Calculated properties

formula, system, method, remark, "ΔEB(O 1s, initial state) with respect to the pristine-film O average [eV]", initial-state O 1s core-level binding energy shift relative to the same atom in the defect-free structure [eV]
underdense amorphous InGaZnO4 of density 5.24 g/cm³, "O atom (bonded to 1 In and 2 Ga; 3.86 Å from the defect) at interstitial H (charge -1; as H on metal; nearest metals In at 1.8 Å, Zn at 2.0 Å, Zn at 2.4 Å, Zn at 2.5 Å and In at 3.2 Å)", r²SCAN, "not checked against measurements; a learned potential made the glass; usually not the lowest form at this charge; without the cell's charged background, about 0.2 eV higher per unit of positive charge; with the core hole its sign may differ", 0.13, -0.12